WC predicts that the (100) surface of Ti3Ge [Cmcm] (9.0 Å film) has an average DOS within approximately ±0.2 eV of the Fermi level of 1.256 states/eV per atom.
DFT-PBEsol predicts that Pd6Cu2Ge(10-10) [P-62m] (film 18.8 angstroms in thickness) has an average DOS within approximately ±0.2 eV of the Fermi level of 0.513 states/eV per atom.
r2SCAN+rVV10 predicts that Y2RhNiAl [Imm2] has an average DOS within approximately ±0.2 eV of the Fermi level of 0.711 states/eV per atom.
N12 gives NiAuSn3(100) [P2_1/c] (film 13.1 angstroms in thickness) (remark: doubtful) an average DOS within approximately ±0.2 eV of the Fermi level of 0.453 states/eV per atom.
DFT-PBEsol gives SrIr2As2(100) [I4/mmm] (film 8.1 angstroms in thickness) an average DOS within approximately ±0.2 eV of the Fermi level of 0.337 states/eV per atom.
DFT-r2SCAN predicts that TiNb2Mo3(010) [Amm2] (film 4.6 angstroms in thickness) has an average DOS within approximately ±0.2 eV of the Fermi level of 1.245 states/eV per atom.
DFT (LDA) gives CaZnGe(11-20) [P-6m2] (film 8.4 angstroms in thickness) an average DOS within approximately ±0.2 eV of the Fermi level of 0.187 states/eV per atom.
HSE03 gives MnRhNiGa(110) [F-43m] (film 8.3 angstroms in thickness) an average DOS within approximately ±0.2 eV of the Fermi level of 0.325 states/eV per atom, a spin polarisation in the vicinity of the Fermi level of 15.52 % and a maximum atom-resolved spin moment of 4.360 Bohr magnetons.
HLE17 predicts that AgAl3(001) [P4/nmm] (film 15.8 angstroms in thickness) has an average DOS within approximately ±0.2 eV of the Fermi level of 0.375 states/eV per atom.
DFT-r2SCAN predicts that ScInAl(11-20) [P-6m2] (film 11.6 angstroms in thickness) has an average DOS within approximately ±0.2 eV of the Fermi level of 0.529 states/eV per atom.
DFT-PBEsol gives BaSrPt [P3m1] an average DOS within approximately ±0.2 eV of the Fermi level of 0.421 states/eV per atom, a Hill shear modulus of 7.35 GPa, a Young's modulus (Voigt–Reuss–Hill average) of 19.32 GPa, an elastic constant C11 of 39.06 GPa, an elastic constant C12 of 12.06 GPa and an elastic constant C13 of 9.73 GPa.
DFT-r2SCAN predicts that Mo2C(010) [Pnnm] (film 13.0 angstroms in thickness) has an average DOS within approximately ±0.2 eV of the Fermi level of 0.621 states/eV per atom.